First-principles data

| crystal | symmetry | case | theory | remark | result |
|---|---|---|---|---|---|
| regular Si–Si bond with an extra F near the interface of SiO₂ on Si₀.₅Ge₀.₅(001) at its own relaxed lattice constant | - | d_int = 0.7 Å (in Si₀.₅Ge₀.₅, from interface #2) | r2SCAN | one site in one model; a metastable level in HSE06; the passivant doesn't stay bonded at the defect; the same calculation in HSE06 missed its lab check | 0/-1 trap level above the Si₀.₅Ge₀.₅ valence band edge 0.12 eV |
| H-decorated V_O near the interface of Hf₀.₅Zr₀.₅O₂/SiO₂/Si(001) | - | 0.1 Å into amorphous Hf₀.₅Zr₀.₅O₂ from interface 2, the first SiO₂/Hf₀.₅Zr₀.₅O₂ interface | TASK | one site in one model; one charge is only metastable; the passivant doesn't stay bonded at the defect; includes a wider rearrangement of the stack; its depth differs with its charge; the same calculation in HSE06 missed its lab check | (+1/0) charge transition level above the Si VBM 1.21 eV; (+1/-1) charge transition level above the Si VBM 1.05 eV |
| amorphous In-Ga-Zn-O (In:Ga:Zn = 3:1:1) | - | O atom (bonded to 2 In and 2 Zn; 2.97 Å from the defect) at an O vacancy (charge +2; the missing O was bonded to 3 In; nearest metals In at 2.4 Å, In at 2.5 Å, In at 3.0 Å, Zn at 3.1 Å and In at 3.2 Å) | LAK on r2SCAN geometries | such values missed their lab check; a learned potential made the glass | ¹⁷O quadrupolar coupling constant C_Q 2.59 MHz |
| short-circuited TiN(111)/Pca2_1-ZrO₂(001)/TiN(111) heterostructure with each electrode terminated by its Ti plane | - | 8 cation planes thick, rock-salt TiN strained to fit the film, abrupt single-domain model, polarization counted from cubic fluorite, with 1/2 O added and 1/2 H added for each outermost cation at its top interface, polarized toward the top interface, planes counted from the interface that the polarization points away from | r2SCAN+rVV10 | not checked against measurements | out-of-plane component of the cation–anion relative polar displacement for cation layer 2 0.26 Å; out-of-plane component of the cation–anion relative polar displacement for cation layer 3 0.27 Å; out-of-plane component of the cation–anion relative polar displacement for cation layer 4 0.28 Å; out-of-plane component of the cation–anion relative polar displacement for cation layer 5 0.28 Å; out-of-plane component of the cation–anion relative polar displacement for cation layer 6 0.28 Å; out-of-plane component of the cation–anion relative polar displacement for cation layer 7 0.28 Å |
| monoclinic hafnium oxide | #14 | sulfur incorporated on the oxygen sublattice paired with zirconium incorporated on the hafnium sublattice (SO–ZrHf), charge -1, spin 1/2, on the O site with 3 Hf at a mean 2.08 Å, about C1 symmetry, nucleus: S with 3 Hf at 2.37 to 3.06 Å, 1 Zr at 2.40 Å and 2 O at 2.68 to 2.70 Å, part of the defect, 2.4 Å from the atom with the most spin | HSE06 | - | CQ(³³S) -7.51 MHz; η_EFG 0.12; spin density integrated over the atom's Voronoi cell 0.020 electrons; spin-up minus spin-down s occupation in the atom's PAW sphere -0.001 electrons; l = 1 component of the spin population in the atom's PAW sphere -0.005 electrons; d-projected spin magnetization within the atom's PAW sphere 0.005 electrons |
| diffusion of the pair of substitutional S and a vacancy on Si sites along the coincidence interface of tetragonal WSi2(110) with Ta-terminated WC-type TaN(0001) | - | matched at 4:9 surface cells, rotated by 0.2°, TaN strained by 3.1% and 2.3% | PBEsol | the same calculation in r2SCAN missed its lab check; an idealized interface | Em along [1̄11] 2.45 eV; in-plane migration barrier perpendicular to [1̄11] 2.45 eV; excess migration barrier over bulk for the easiest direction 1.23 eV; migration barrier in the easiest direction minus the bulk's, plus the segregation energy -0.66 eV |
| dissociation CoCl* → Co* + Cl* on Co/Si-terminated CoSi₂(110) | - | - | RPBE//rev-vdW-DF2 | the top lies below the separated reactants or products | reaction barrier measured from the adsorbed reactant -0.02 eV |
| InGaZnO₄ with an amorphous structure | - | O atom (bonded to 1 Ga and 2 Zn; 2.67 Å from the defect) at an O vacancy (charge +2; the missing O was bonded to 4 Zn; nearest metals Zn at 2.3 Å, Zn at 2.4 Å, Zn at 2.4 Å, Zn at 3.3 Å and Zn at 3.4 Å) | LAK on r2SCAN geometries | such values missed their lab check; a learned potential made the glass | ¹⁷O quadrupolar coupling constant C_Q 5.09 MHz |
| amorphous TiSi2O6 | - | reaction Si-O + H2O → Si-OH + H-O of one molecule with one Si-O bond, at one 1.61 Å bond picked for a low transition state, with the attacked Si bonded to 4 O, and the leaving O to 1 Si and 2 Ti at angles of 111° and 138° to the bond | rev-vdW-DF2 on r2SCAN+rVV10 geometries | barely checked against measurements; a learned potential made the glass; other bonds change too; probably about 0.2 eV too low, to judge by coupled cluster on molecules; the search is unsure in glasses with a metal; includes the molecule's move from another atom, where it may react more easily; the attacked bond doesn't fully break | transition-state energy above the molecule's lowest state beside the bond 0.80 eV |
| InF3(01-12) | - | ligand transfer F* + BBr3 → Br* + BFBr2, which hands Br to a top In atom (originally bonded to 6 F), 1.17 nm² cell | r2SCAN+rVV10 | - | ZPE contribution to the adsorption energy of the unreacted adsorbed state 0.03 eV; ΔE_ZPE for the reaction, from isolated reactants to isolated products 0.02 eV |
| Si in the Σ = 5 (210) symmetric tilt boundary of fcc Al, tilt axis [001] | - | on Al sites, solute coverage 1.12 atoms/nm² | r2SCAN | - | minimum Si–Al separation 2.49 Å; grain boundary expansion relative to the clean boundary, measured along the boundary normal -0.04 Å |
| (0001)-oriented α-quartz (SiO₂) with 9.7 × 10¹⁴ geminal surface hydroxyls per cm² | - | etch step (*O)2SiF2 + HCl(g) + H2O(g) → (*O)SiClF2 + *OH + H2O(g) (HCl breaking the Si-O back bond, with H2O as the proton's relay), supercell cross-section 1.44 nm² | r2SCAN+rVV10 | a proton is already shared or passed in the adsorbed state | zero-point vibrational energy (ZPVE) correction to the coadsorption energy of the two unreacted molecules 0.24 eV |
| oxidation by H₂O₂(aq) combined with H₃O⁺ of the gallium-phosphorus bond in the Ga(OH)₂(H₂O)-PH₂ cluster used to model GaP | - | 3 additional explicit water molecules, 1 M preassociated etchant, stepwise oxidation | ωB97M-V/C-PCM//B3LYP-D4 | this method missed its lab check; includes the metal's uptake of water; the metal may hold too few waters | ΔG‡(TS1) vs. separated reactants, 3 H transfers, 25 °C 17.1 kJ mol⁻¹; Gibbs free energy of Int-1 referenced to reactants at infinite separation, bond whole, no new group besides water on the metal, T = 25 °C -36.0 kJ mol⁻¹; G(TS2) − G(separated reactants) at 25 °C (TS2: Ga–O formation + 2 H transfers) 2.2 kJ mol⁻¹; Gibbs free energy of the second intermediate (bond intact, new non-water ligand on the metal) relative to the separated reactants at 25 °C -47.2 kJ mol⁻¹ |
| rutile germanium dioxide | - | yttrium incorporated on the germanium sublattice (YGe), charge 0, spin 1/2, about Cs symmetry, nucleus: Ge with 6 O at 1.87 to 1.92 Å, 3.22 Å from the atom with the most spin | PBEsol on HSE06 geometries | - | germanium-73 quadrupole coupling constant (QCC) 17.7 MHz; spin density integrated over the atom's Voronoi cell -0.001 electrons |
| Ge4SeS3 | P-1 | C on S's site, an ordered alloy, on the 2i site with 3 Ge neighbours at a mean 2.43 Å | DD-RSH-CAM | a charge may not be stable | luminescence band width at room temperature for capture of an electron by the defect with charge -1 0.29 eV |
| amorphous In-Ga-Zn-O (In:Ga:Zn = 10:1:1) | - | Zn atom (bonded to 4 O; 3.66 Å from the defect) at interstitial H (charge +1; as a hydroxyl; nearest metals In at 2.6 Å, Ga at 2.7 Å, In at 2.7 Å, In at 3.3 Å and In at 3.4 Å) | r2SCAN | such values missed their lab check; a learned potential made the glass; includes a lasting rearrangement of the glass | nuclear quadrupole coupling constant C_Q of ⁶⁷Zn 18.8 MHz; quadrupolar asymmetry 0.06 |
| otherwise H-covered Si(001)-2×1 | - | band of the antisymmetric deformation of GeH3 bonded to Ge (2 modes per cell) at the reacting site after the step Ge2H6(g) → Ge2H5* + H* (at the two atoms of one dimer (bare Ge and bare Ge)), 2.4 nm² cell | PBEsol | the product may have lower forms | intensity-weighted band center in the harmonic approximation 835 1/cm |
| C-type yttrium oxide | - | zinc incorporated on the yttrium sublattice (ZnY), on Y bonded to 6 O at 2.28 Å on average, magnetization 0 μB per cell at charge -1 and 1 μB per cell at charge -2 | HISS | it has rearranged away from the named sites; one charge is never the lowest (negative U); such values missed their lab check | Franck–Condon energy EFC in final charge state -1, from the ground-state geometry of initial charge state -2 1.84 eV |
| β-Ga₂O₃ (C2/m) with 8.33% As occupancy of the Ga sublattice (N_As = 3.2×10²¹ cm⁻³) | - | charge-neutral periodic doping, site bonded to 6 oxygen atoms, cell fixed to the undoped r2SCAN lattice, dopant site symmetry m, no spin-orbit interaction | r2SCAN | not checked against measurements | computed mean energy of the As s level in the gap above the valence band edge 1.76 eV; computed lower bound of the As s defect band in the gap, referenced to the VB edge 1.27 eV; computed top of the in-gap As s band above the valence band maximum 1.96 eV; electron filling of the in-gap As s impurity band 100 %; percentage of the As s defect level within the gap projected onto As 29 % |
| wurtzite gallium nitride | #186 | boron incorporated on the gallium sublattice (BGa), charge +1, C3v symmetry, local vibrational mode: the 3rd highest of 6, mostly of atoms other than the defect's B, in a phonon gap | r2SCAN | its lab check passed, but had no case like this | harmonic wavenumber 503 1/cm |
| wurtzite-type Al₀.₇₅Y₀.₂₅N(0001) capacitor with Hf-terminated HfN(111) electrodes at zero bias | - | abrupt single-domain model, film of 8 cation layers, zigzag-chain ordering of the minority cation, NaCl-type HfN coherently strained to the film, at the interface where P points from the film into the electrode | r2SCAN+rVV10 | not checked against measurements | area-normalised count of contacts from film yttrium to electrode hafnium 8.1 per nm²; min. contact length (film Y to electrode Hf) 3.29 Å; ⟨d⟩ of Y(film)–Hf(electrode) contacts 3.31 Å |
| a-InGaO (In:Ga = 1:5) | - | Ga atom (with a share of the trapped electrons; neighbours O at 1.93, 1.98, 2.03 and 2.31 Å; nearest metal In at 2.86 Å; 1.43 Å from the defect) at an O vacancy (charge 0; the missing O was bonded to 1 In and 2 Ga; nearest metals Ga at 1.4 Å, In at 1.7 Å, Ga at 2.6 Å, Ga at 3.5 Å and Ga at 3.5 Å) | LAK ΔSCF on r2SCAN geometries | not checked against measurements; a learned potential made the glass; includes a lasting rearrangement of the glass | Ga 2p XPS binding energy shift vs. the mean over Ga atoms in the defect-free film -0.48 eV |
| aluminum nitride (AlN) | #186 | N-site As at a c-type TSD, [0001] Burgers vector, [0001] line, energetically preferred core among those found, defect–defect distance along the line 10.0 Å | r2SCAN | - | distance between arsenic and its closest atom in the bulk, charge 0 2.23 Å; Lowdin charge of As, bulk defect in charge state 0 -0.50 e; bulk defect relaxation volume (q = 0) 17.6 Å3 |
| amorphous SiOₓ with x = 1.75 (modelled as Si40O70) | - | reaction Si-Si + HCl → Si-Cl + H-Si of one molecule with one Si-Si bond, at one 2.35 Å bond picked for a low transition state, with the attacked Si bonded to 3 O and 1 Si, and the leaving Si to 3 O and 1 Si at angles of 102°, 103° and 132° to the bond | r2SCAN on r2SCAN+rVV10 geometries | the same calculation in r2SCAN+rVV10 missed its lab check on reaction energies; the glass is a bond-switching model | product-state energy with the free molecule plus empty glass as the zero of energy (negative = more stable) 0.40 eV |